First-principles data

r²SCAN on HSE06 geometries predicts that a defect pair of O on the N site and C on the B site (O_N–C_B) in cubic boron nitride (charge -1, spin 1/2, about Cs symmetry, nucleus: B with 4 N at 1.52 to 1.59 Å, 2.11 Å from the atom with the most spin, mean of 2 alike) (remark: in a test radical the isotropic part was over 25% off the all-electron value) has an isotropic ¹¹B hyperfine coupling a of 10.8 MHz and an axial ¹¹B hyperfine coupling b (A∥ = a + 2b) of 0.94 MHz.
r²SCAN on HSE06 geometries gives a defect pair of B on the Si site and B on the Si site (B_Si–B_Si) in 3C-carborundum (3C polytype, charge -1, spin 1/2, about Cs symmetry, nucleus: B with 4 C at 1.67 to 1.79 Å, part of the defect, 1.67 Å from the atom with the most spin) (remark: in a test radical the isotropic part was over 25% off the all-electron value) an isotropic ¹¹B hyperfine coupling a of -23.0 MHz and an axial ¹¹B hyperfine coupling b (A∥ = a + 2b) of 1.41 MHz.